DFT results

1. V_O–H complex near the m-HfO2(001)/a-SiO2 interface, within non-crystalline SiO2, 2.0 Å from interface no. 1: hybrid DFT (HSE06) (remark: one site in one model; includes a wider rearrangement of the stack; not checked against measurements) binding energy (positive if bound) relative to interstitial H 3.2 Å into the amorphous SiO2 (Fermi level at mid-gap of monoclinic HfO2) -0.40 eV